Computed values

Calculations on the reaction CH3S* + H2 → MeSH + H* at a full inhibitor layer of methanethiol (bound by MeSH → CH3S* + ½ H2; 8.1 per nm²) on clean W(110) (10 Pa gas pressure, 1.48 nm² cell) with transition-state theory on rev-vdW-DF2//r²SCAN+rVV10 (remark: r2SCAN+rVV10 missed its lab check on layers' densities and losses; a higher saddle may lie on the way) yield an Arrhenius activation energy of the reaction from the adsorbed state at 250 °C of 1.32 eV, a log10[k(250 °C)/s⁻¹] for the adsorbed precursor state reacting of -1.8, a log10 of the rate constant of the reverse reaction in s⁻¹ at 250 °C of 7.8 and a log10 of the reaction probability per impingement at T = 250 °C of -15.0.
Calculations on the reaction ZrCp(NMe2)3 → Zr(C5H5)(NMe2)2* + NMe2* (ZrCp(NMe2)3 = (cyclopentadienyl)tris(dimethylamido)zirconium) at a full inhibitor layer of butanethiol (bound by BuSH → C4H9S* + ½ H2; 5.6 per nm²) on clean (100) surface of TiN (10 Pa gas pressure, 1.78 nm² cell) with transition-state theory on optB88-vdW//r²SCAN+rVV10 (remark: not checked against measurements; a surface atom is drawn up, over an unknown barrier; from a constrained structure, not a true saddle; its electronic state is in doubt; the inhibitors move aside, over an unknown barrier; the reference layer relaxed to a lower form; with estimated vibrations) yield an Arrhenius activation energy of the reaction from the adsorbed state at 250 °C of 6.10 eV, a log10[k(250 °C)/s⁻¹] for the adsorbed precursor state reacting of -50.8 and a log10 of the reaction probability per impingement at T = 250 °C of -63.5.
With transition-state theory on ωB97M-V//r²SCAN+rVV10, we obtain for the reaction Cl* + Hf(OtBu)4 → OtBu* + HfCl(OtBu)3 (Hf(OtBu)4 = tetrakis(tert-butoxo)hafnium) on Cl-terminated monoclinic HfO2(-111) (2.3 terminal and 6.9 bridging Cl nm⁻²) (10 Pa gas pressure, 1.31 nm² cell) (remark: r2SCAN+rVV10 missed its lab check on sticking probabilities; a higher saddle may lie on the way; crowded by its periodic images; includes the strain of a crowded layer) an Arrhenius activation energy of the reaction from the adsorbed state at 250 °C of 2.23 eV, a log10[k(250 °C)/s⁻¹] for the adsorbed precursor state reacting of -12.8, a log10 of the rate constant of the reverse reaction in s⁻¹ at 250 °C of -12.1 and a log10 of the reaction probability per impingement at T = 250 °C of -22.0.
Calculations on the reaction O-H* + NiCp2 → O-Ni(C5H5)* + CpH (NiCp2 = bis(cyclopentadienyl)nickel) on methylated a-SiO2 representing SiOCH, with surface densities of 2.8 nm⁻² for Si-CH3 and 1.4 nm⁻² for OH (10 Pa gas pressure, 1.45 nm² cell) with transition-state theory on r²SCAN+rVV10 (remark: this method missed its lab check on sticking probabilities; one patch of a glass that a learned potential made; the slab may have a lower form) yield an Arrhenius activation energy of the reaction from the adsorbed state at 250 °C of 0.75 eV, a log10 of the attempt frequency for reaction from the adsorbed state in s⁻¹ at 250 °C of 11.9, a log10[k(250 °C)/s⁻¹] for the adsorbed precursor state reacting of 4.7, a log10 of the rate constant of the reverse reaction in s⁻¹ at 250 °C of 9.3 and a log10 of the reaction probability per impingement at T = 250 °C of -6.7.
Calculations on the reaction Ru(EtCp)2 → C14H17Ru* + H* (by C-H scission; Ru(EtCp)2 = bis(ethylcyclopentadienyl)ruthenium) at a full inhibitor layer of 1,3-diisopropylimidazol-2-ylidene (bound by IiPr → IiPr*; 1.3 per nm²) on clean Cu(111) (10 Pa gas pressure, 1.48 nm² cell) with transition-state theory on r²SCAN+rVV10 (remark: not checked against measurements; with estimated vibrations) yield an Arrhenius activation energy of the reaction from the adsorbed state at 250 °C of 1.94 eV, a log10 of the attempt frequency for reaction from the adsorbed state in s⁻¹ at 250 °C of 13.9, a log10[k(250 °C)/s⁻¹] for the adsorbed precursor state reacting of -4.9, a log10 of the rate constant of the reverse reaction in s⁻¹ at 250 °C of 6.3 and a log10 of the reaction probability per impingement at T = 250 °C of -16.4.